Crystal  System  Functional  Remark  Result
Si substituting for Zn, with H added, near the a-Al₂O₃/a-InGaZn₄O₇ interface  2.6 Å into the amorphous InGaZn4O7 from interface 1  HSE06 hybrid DFT  one site in one model; not checked against measurements  energy required to remove the H atom to a free neutral atom at fixed defect charge +2 1.81 eV; binding energy with respect to atomic H (positive = exothermic binding) at EF = EC of amorphous InGaZn₄O₇ 2.38 eV
O dangling bond (backed by one Si) with added H near the interface of SiO2 on Si(001)  4.0 Å into the amorphous SiO2 from interface 1  r2SCAN meta-GGA  one site in one model; a lower structure may be missing; the same calculation in HSE06 missed its lab check  Eb vs. free H atom (EF = EV of Si, positive if bound) 4.30 eV; Eb vs. free H atom (EF at Si midgap, positive if bound) 3.92 eV; energy required to remove H as a free atom with EF at the bottom of the Si conduction band 3.54 eV